DD-PBE0 on HSE06 geometries predicts that a defect pair of a gallium-on-zinc antisite and the zinc vacancy (GaZn–VZn) in InGaZnO4 [P2/m] (Ga and Zn ordered in rows, charge 0, spin 1/2, about Cs symmetry, nucleus: In with 6 O at 2.13 to 2.24 Å, 2.22 Å from the atom with the most spin, mean of 2 alike) (remark: this charge is never the stable one) has an e²Qq/h of ¹¹⁵In of 188 MHz and a ∫(ρ↑ − ρ↓) dV over the atom's Voronoi cell of -0.006 electrons.

DD-PBE0 on HSE06 geometries gives the indium vacancy (VIn) in bixbyite In2O3 (charge 0, spin 1/2, on the In site with 6 O at a mean 2.19 Å, about C2 symmetry, nucleus: In with 5 O at 2.09 to 2.19 Å, 2.51 Å from the atom with the most spin, mean of 2 alike) an e²Qq/h of ¹¹⁵In of 293 MHz and a ∫(ρ↑ − ρ↓) dV over the atom's Voronoi cell of -0.001 electrons.